Computed values

## akimotoite (magnesium metasilicate) (R-3, no. 148), under biaxial strain of +1.5% in the (11-20) plane
PBEsol results
median energy of optical excitations: 12.58 eV
E_strain: 4.544 meV/atom
mean in-plane normal stress in the tension-positive convention: 5.739 GPa